[r2SCAN shifted to the HSE06 gap] Cs4OsO4 (I4/m, no. 87): ordinary index no at 589 nm (E ⊥ c) = 2.06, refractive index nc at 589 nm = 1.93
[r²SCAN] LaMg2Ga (Cmcm, no. 63): stiffness coefficient c11 = 92.1 GPa, stiffness coefficient c12 = 25.9 GPa, stiffness coefficient c13 = 47.3 GPa, stiffness coefficient c22 = 109 GPa, stiffness coefficient c23 = 20.7 GPa, stiffness coefficient c33 = 56.2 GPa
[r²SCAN] LaB2C (Pbam, no. 55): real dielectric function ε1(633 nm) = 3.1, imaginary permittivity ε″ at 633 nm = 11
[r²SCAN] Sc12Ni6Bi (Im-3, no. 204): scandium electric field gradient (Vzz) = -2.32 ×10²¹ V/m², EFG asymmetry parameter η at the Sc site = 0.66, Sc quadrupolar coupling constant CQ (absolute value) = 12.4 MHz, highest nuclear quadrupole resonance frequency of scandium = 2.53 MHz, nickel electric field gradient (Vzz) = -8.69 ×10²¹ V/m², EFG asymmetry parameter η at the Ni site = 0.88